DFT results

With PBEsol, we obtain for Hf4ZnGaN2 (space group P-6m2) a ΔE_f of -1.13 eV per atom.
With PET-MAD-S 1.6+D3(BJ) (machine-learned potential), we obtain for ordered Al0.5Ga1.5Se2Te (space group #8) a ΔE_f of -0.64 eV per atom.
With MS-PBEl, we obtain for Rh2ZnSi (space group #123) a ΔE_f of -0.70 eV per atom.
With PET-OMat-S (machine-learned potential), we obtain for CaYTeSe (space group R3m) a ΔE_f of -1.67 eV per atom.